Calculated properties

We ran GGA-PBEsol on the band of the Al-O stretch of OH bonded to two Al and Hf (mixed with the Hf-O stretch of OH bonded to Hf; one mode per cell) at the reacting site after the step O-HfCl3* + H2O → O-HfCl2(OH)* + HCl (earlier: HfCl4 binds at O-H and loses Cl as HCl) on hydroxylated α-Al<sub>2</sub>O<sub>3</sub>(0001) (15.3 bridging OH/nm²) (A<sub>cell</sub> = 1.4 nm²) (remark: such values missed their lab check in r2SCAN+rVV10; the product may have lower forms; less sure, as it couples to atoms that were held) and found that its band position (harmonic approximation) is 625 1/cm.
When a loss peak (mostly the antisymmetric N-H stretch of weakly hydrogen-bonded NH2 bonded to Si) in the infrared difference spectrum (after less before, reacting groups only, field normal to the surface, 20 cm-1 line width) of the step N-H* + HfBr4 → N-HfBr3* + HBr on β-Si<sub>3</sub>N<sub>4</sub>(0001) with NH<sub>2</sub> and NH coverages of 6.0 and 6.0 nm⁻² (A<sub>cell</sub> = 1.5 nm²) is calculated with r²SCAN+rVV10 (remark: such values missed their lab check in r2SCAN+rVV10; the product may have lower forms), the band position (harmonic approximation) is 3601 1/cm.
When an oxygen dopant on an arsenic site paired with a silicon dopant on an arsenic site in zinc blende gallium arsenide (charge 0, Cs symmetry, local vibrational mode: the 3rd highest of 6) is calculated with PBEsol at r²SCAN's lattice, the ω<sub>harm</sub> (64-site cell, 1 k-point) is 386 1/cm.
We ran r²SCAN+rVV10 on the band of the Hf-O stretch of OH bonded to Hf (mixed with the bend of OH bonded to Hf; the 3rd highest in wavenumber of 3 such; 2 modes per cell) at the reacting site before the step Hf-O-H* + SiH(NMe2)3 → Hf-O-SiH(NMe2)2* + HNMe2 (earlier: HfCl4 binds at O-H and loses Cl as HCl, then H2O replaces the grafted group's Cl with OH, releasing HCl (three times)) on Q³ α-cristobalite SiO<sub>2</sub>(101) surface (4.9 SiOH nm⁻²) (A<sub>cell</sub> = 1.6 nm²) (remark: such values missed their lab check in r2SCAN+rVV10) and found that its intensity-weighted ⟨ν̃_harm⟩ is 546 1/cm and its harmonic wavenumber after deuteration (H → D) is 496 1/cm.
We ran r²SCAN+rVV10 on the band of the bend of OH bonded to Si (mixed with the Si-O stretch of OH bonded to Si; motion of the slab's own bonds; the lower in wavenumber of 2 such; one mode per cell) at the reacting site before the step O-H* + O-MoO2Cl* → (O)2MoO2* + HCl (earlier: MoO2Cl2 binds at O-H and loses Cl as HCl) on dimerized Si(100)-(2×1) slab with one Si–OH and one Si–H bond per dimer (all Si–OH on the same side of the row) (A<sub>cell</sub> = 1.2 nm²) and found that its band position (harmonic approximation) is 897 1/cm.
We ran rev-vdW-DF2 on the band of the antisymmetric In-C stretch of CH3 bonded to In (one mode per cell) at the reacting site after the step InMe3 → InMe2* + Me* on bare Ru(0001) (1.0 nm² cell) (remark: such values missed their lab check in r2SCAN+rVV10; the product may have lower forms) and found that its band position (harmonic approximation) is 445 1/cm.
When the band of the Mo-Cl stretch of Cl bonded to Mo (mixed with the Hf-O stretch of O bonded to Hf and Mo; one mode per cell) at the reacting site before the step O-MoO2Cl* + H2O → O-MoO2(OH)* + HCl (earlier: MoO2Cl2 binds at O-H and loses Cl as HCl) on hydroxylated m-HfO<sub>2</sub>(-111) with 2.3 terminal and 2.3 bridging OH groups per nm² (A<sub>cell</sub> = 1.3 nm²) is calculated with r²SCAN+rVV10 (remark: such values missed their lab check in r2SCAN+rVV10), the band position (harmonic approximation) is 410 1/cm.
We ran r²SCAN on a carbon dopant on an arsenic site in zinc blende aluminum arsenide (space group F-43m) (charge -1, Td symmetry, local vibrational mode: the 3rd highest of 4, mostly of atoms other than the defect's C, degenerate, in a phonon gap) (remark: its lab check passed, but had no case like this) and found that its harmonic wavenumber ν̃ is 287 1/cm and its ω<sub>harm</sub> (64-site cell, 1 k-point) is 288 1/cm.
When a magnesium dopant on a silicon site paired with a carbon monovacancy in 4H-silicon carbide (4H polytype, charge -2, Cs symmetry, local vibrational mode: the 2nd highest of 3, mostly of atoms other than the defect's Mg, in a phonon gap) is calculated with HSE06 at r²SCAN's lattice (remark: its lab check passed, but had no case like this), the harmonic wavenumber ν̃ is 690 1/cm.
When a tungsten dopant on a hafnium site paired with interstitial hydrogen in HZO (space group Pc) (polar orthorhombic phase, Hf and Zr in alternate (001) planes, charge 0, C1 symmetry, local vibrational mode: the 2nd highest of 3) is calculated with PBEsol at r²SCAN's lattice, the harmonic wavenumber ν̃ is 1204 1/cm.
When substitutional silicon paired with interstitial oxygen in diamond-cubic germanium (space group Fd-3m) (at the measured lattice, charge 0, Cs symmetry, local vibrational mode: the highest of 4, shared by the defect's O and Si) is calculated with HSE, the ω<sub>harm</sub> (64-site cell, 1 k-point) is 1042 1/cm.
When a boron dopant on a gallium site paired with a manganese dopant on a gallium site in wurtzite gallium nitride (charge 0, C1 symmetry, local vibrational mode: the highest of 9) is calculated with RPBE at r²SCAN's lattice (remark: may lie within the host's longitudinal optical band), the harmonic wavenumber ν̃ is 779 1/cm.